Simulation summary

clean Rh(111), ordered monolayer of the thiol C11H22S (R-SH → RS* + ½ H2, R = undec-10-enyl), packing density 4.6 molecules/nm², 2 per supercell; rev-vdW-DF2 (remark: this kind of calculation missed its lab check; such tilts were far too large); average angle between the molecular tails and the surface normal: 36.5 degrees
Si(111), with one OH on each top Si atom, ordered monolayer of the aminosilane C8H21NSi (O-H* + R-SiMe2(NMe2) → O-SiMe2R* + HNMe2, R = butyl), packing density 2.23 molecules/nm², 2 per supercell; rev-vdW-DF2 (remark: this kind of calculation missed its lab check; such tilts were far too large); average angle between the molecular tails and the surface normal: 38 degrees